Co3Pt4Cu in P4/mmm, (110) surface, 9.5 Å film; optB88-vdW; WF: 5.17 eV
L12 Ru$_{3}$Nb in Pm$\bar{3}$m, #221, $\mathrm{Mn_{Nb}}$ center, 1/8 substitution; hybrid DFT (HSE06) (remark: doubtful: it includes the strain energy of another functional's geometry); substitution energy E$_{sub}$: 1.62 eV
orthorhombic InSb$_{3}$S$_{6}$ in Cmc2$_{1}$, #36; optB86b-vdW; calculated widest gap in the density of states around E$_{F}$: 1.265 eV; calculated energy separation between the highest filled and lowest empty states: 1.265 eV
orthorhombic GaFeGe in Fddd, #70, $\mathrm{Al_{Ge}}$ center, 1/12 substitution; DFT-PBEsol; lattice parameter a: 4.747 angstrom; b-axis length: 8.522 angstrom; lattice parameter c: 16.34 angstrom; average distance from the dopant site to its 15 nearest neighbors: 2.863 angstrom; per-atom volume change ΔV/V$_{0}$: -0.017 %
Al₃Ge₂MnY₃ in P6̄2m, (101̄0) surface plane, 17.9 Å thick layer; HISS (remark: not the ground state; doubtful); WF: 2.89 eV
tetragonal IrFeHf$_{2}$ in P4/mmm, #123; DFT-PBEsol; density of electronic states g(E) within roughly 0.4 eV on either side of the Fermi level: 0.610 states/eV per atom; spin polarisation of the electronic states near the Fermi level: 33.18 %; highest spin moment of any atom: 1.036 Bohr magnetons
monoclinic Zr$_{8}$N$_{2}$O in C2/m, #12, $\mathrm{Vac_{N}}^{0}$ center, cell size N$_{atoms}$ = 33; DFT (r2SCAN); density of electronic states g(E) within roughly 0.4 eV on either side of the Fermi level: 0.648 states/eV per atom
hexagonal Ga$_{3}$PtNb$_{2}$ in P6$_{3}$/mmc, #194, (10$\bar{1}$0) face, film thickness 4.5 Å; DFT (r2SCAN); WF: 4.19 eV